Simulation summary

formula; system; functional; remark; lasting energy change (of the relaxed slab and whatever left it, at rest, over the untouched slab and the free projectile) [eV]
restructured variant of non-crystalline Si₃N₄ carrying both NH and F; one impact of a neutral 35 eV Ar atom, at normal incidence onto a 0 K slab, aimed 0.1 Å from the highest Si, flight line 0.69 Å from F (height 0.6 Å above the top) and 0.10 Å from Si (depth 0.8 Å below the top); PBEsol on r²SCAN geometries; "not checked against measurements; a longer run might end differently; one trajectory, not a mean; a learned potential made the glass"; 2.29